Calculations on ZrPtGe (F-43m) with DFT-PBEsol yield a mean electron mass of 1.11 m_e.
With DFT-r2SCAN, we obtain for SnMgRb2Se4 (I-4, No. 82) a mean electron mass of 0.37 m_e.